DFT results

Compound & Case & Method & eQV_zz/h at the ⁷⁵As nucleus [MHz] & Voronoi atomic spin population ρ [electrons] \\
\hline
zinc-blende GaAs & (Si_Ga–Vac_Ga) defect complex, charge -1, spin 1/2, about C1 symmetry, nucleus: As with 3 Ga at 2.42 to 2.46 Å, 3.6 Å from the atom with the most spin & PBEsol on HSE06 geometries & -38.1 & 0.094 \\